Computed values

FeRh3Al2 [P4/mmm] (-1.5% uniaxial strain along [100]) was studied in PBEsol, where its density of states within about 0.2 eV of the Fermi level equals 0.500 states/eV per atom, its spin polarisation near the Fermi level equals -63.54 %, its largest spin moment on one atom equals 3.157 μB, its energy relative to the unstrained cell equals 1.936 meV/atom and its uniaxial stress, positive in tension equals -3.396 GPa.